DFT results

At the PBEsol level, FeTaO4 in F222 (-1.6% [100] uniaxial strain) shows a mean atomic volume of 12 Å³/atom.

At the HSE06@PBE level, a sheet of GeSe shows a computed smallest valence-to-conduction band gap at the same k-point of 3.184 eV.

According to PBE, TiWRu2 in P4/mmm has an enthalpy of formation of -0.3 eV per atom.

At the revPBE level, Cs2BiPb3 in R-3m shows a lowest zone-centre optic mode frequency (negative when imaginary) of -61.96 cm-1.